First-principles data

- GaN(10-10), with one F on each top Ga and one H on each top N, surface F atom (bonded to Ga, and to Hf of the adsorbate; level with the adsorbate-free surface's top heavy atom) beside reacted HfCl4 (turned into Cl4FHf (with F from the slab, on F and Ga)), 1.01 nm⁻² coverage: r2SCAN+rVV10 (remark: other products may be lower) fluorine–gallium bond length 1.82 Å, bond length between surface F and adsorbate Hf 2.22 Å